Computed values

Ta4PtZn2 (P6222), (0001) surface; r2SCAN; E_vac − EF 4.34 eV
Mg₄MnTaN₆ (magnesium manganese tantalum nitride) (Cm), (010) face; r2SCAN; E_ads(Cl) from r2SCAN -0.96 eV